DFT results

## Sn2Si4C5Ge [Pm], neutral Si vacancy (site 4 of 4), 24-atom cell, from the pure elements
PET-OMat-S (machine-learned potential) results
defect formation enthalpy ΔHf: 6.20 eV

## Co2NiSi6 [P-3m1, trigonal], neutral Ni antisite on the Si site (Ni_Si) (next to 1 Co and 3 Ni), 36-atom cell, from the pure elements
PBEsol results
defect formation enthalpy ΔHf: 1.07 eV

## ordered Mg0.5Zn0.5Te [P3m1, trigonal], neutral vacant Zn site (Va_Zn), 36-atom cell, from the pure elements
PBEsol results
defect formation enthalpy ΔHf: 2.58 eV

## HfZrTiN3 [P3m1], neutral Zr vacancy, 24-atom cell, from the pure elements
PBEsol results
defect formation enthalpy ΔHf: 3.13 eV